First-principles data

Compound	System	Functional	Remark	Adsorption energy (negative if bound) [eV]
SiH2Cl2 on α-cristobalite SiO2(101) with 2.4 trimethylsiloxy and 2.4 OH groups per nm²	molecular adsorbate, areal density 0.61 nm⁻²	rev-vdW-DF2//r2SCAN+rVV10	not checked against measurements; distant slab atoms move, so it may depend on the cell's size; one of several forms of this termination	-0.38
HfCp2Me2 adsorbed on amorphous Al2O3 with 7.2 OH per nm²	molecular adsorbate, areal density 0.90 nm⁻²	r2SCAN+rVV10	not checked against measurements; one small patch, and a learned potential made the glass; the surface is metastable, as it has a lower form	-1.02
AsH3 on a clean silicon (100) surface, p(2×2) reconstruction with asymmetric (buckled) dimers	molecular adsorbate, areal density 0.85 nm⁻²	rev-vdW-DF2//r2SCAN+rVV10	the same calculation in r2SCAN+rVV10 missed its lab check; at best metastable, as a reacted form is lower in r2SCAN+rVV10	-0.85
SF6 adsorbed on the hydroxylated (-111) surface of monoclinic HfO2 carrying 2.3 terminal OH, 2.3 bridging OH and 2.3 H2O per nm²	molecular adsorbate, areal density 0.76 nm⁻²	r2SCAN+rVV10	not checked against measurements	-0.38
NH3 on clean Mo(110)	molecular adsorbate, areal density 0.89 nm⁻²	RPBE	the same calculation in r2SCAN+rVV10 missed its lab check	-0.68
H2 adsorbed on Ru(0001) precovered with 5.9 C2H5 per nm²	1.02 nm² cell	optB88-vdW//rev-vdW-DF2	the same calculation in rev-vdW-DF2 missed its lab check on clean surfaces; a stray imaginary mode, so a lower structure may lie near; an adsorbed state may be short-lived	-0.10